We ran r²SCAN+rVV10 on Rh1 Ru1 Sc1 Zr1 (F-43m, no. 216) and found that its average DOS within approximately ±0.2 eV of the Fermi level is 0.327 states/eV per atom and its mean magnitude of the group velocity on the Fermi surface is 4.109 10⁵ m/s. We ran TM on Mg3 Mo1 P4 (Pmn2_1, no. 31) (uniaxial [100] strain of +0.5%) and found that its E_strain is 0.059 meV atom⁻¹ and its applied uniaxial stress (σ > 0 for tension) is 0.165 GPa. When cubic BaFeO3 is calculated with LDA (VWN), the average DOS within approximately ±0.2 eV of the Fermi level is 0.236 states/eV per atom, the electron spin polarization in an energy window around EF is -21.16 % and the largest single-site spin moment (m_max) is 2.791 Bohr magnetons. We ran r2SCAN meta-GGA on Ag4 In1 La1 (F-43m, no. 216) (remark: without LO-TO splitting) and found that its top zone-centre optical mode is 212 cm-1. When Mg2Pb2PAs3 (C2) is calculated with r2SCAN meta-GGA, the hole eff. mass (directional harmonic avg.) is 0.104 m0 and the ω_max(Γ) of the simulation cell is 338.1 cm-1. When Pb4 S1 Se3 (Cm, no. 8) (lattice parameters set to Sn4Se3S values) is calculated with HSE06 hybrid DFT, the calculated min. direct gap is 1.780 eV. We ran GW (G₀W₀@r²SCAN) on InSeI (C2/m) and found that its calculated bandgap energy is 2.6 eV. We ran HSE06+D3(BJ) on ZrSe2S6 (C2/m) and found that its calculated min. direct gap is 1.280 eV and its hole eff. mass (directional harmonic avg.) is 0.292 m0.